Q: What does r²SCAN+rVV10 give for a supported Zn_5 cluster on bare RuO2(110) (unreacted adsorbed state) (remark: this method missed its lab check; the slab's magnetism may be an artefact)?
A: The energy of the non-flat (heaped or upright) geometry referenced to the flat-lying geometry is 0.45 eV.

Q: What does rev-vdW-DF2 give for the Ir_4 cluster on α-cristobalite SiO2(101) (2.4 OSiMe3/nm², 2.4 OH/nm²) (unreacted adsorbed state) (remark: the same calculation in r2SCAN+rVV10 missed its lab check; may include a change of the surface itself; an atom lies within the surface; rests on an intact structure that is metastable against reacting with the surface; the flat form isn't level)?
A: The energy of the non-flat (heaped or upright) geometry referenced to the flat-lying geometry is 0.26 eV.